DFT results

| Compound | Symmetry | Case | Functional | Remark | D(E) averaged from about 0.4 eV below to about 0.4 eV above E_F [states/eV per atom] |
|---|---|---|---|---|---|
| Nb4 S3 Se3 | Pm | 1/1 superlattice | HSE06 | doubtful: the cell's symmetry or starting geometry may have kept it from a lower structure | 0.326 |